Cu13Pd3 in Amm2, neutral palladium antisite on the copper site (site 3 of 7), 32-atom cell by LDA → electronic DOS in a window of about ±0.4 eV centered on the Fermi energy 0.320 states/eV per atom